DFT results

1. CdAg2TiS4 (space group I-4): LDA calculated electronic band gap 0.92 eV
2. monoclinic S6SnTiZr (space group Cm): rVV10 calculated electronic band gap 0.42 eV
3. Ca3SnSe4 (space group P4/mmm), at 1 GPa: HISS calculated electronic band gap 0.72 eV
4. orthorhombic ordered C2Ge1.5Si1.5 (space group Imm2): HSE06 calculated electronic band gap 0.00 eV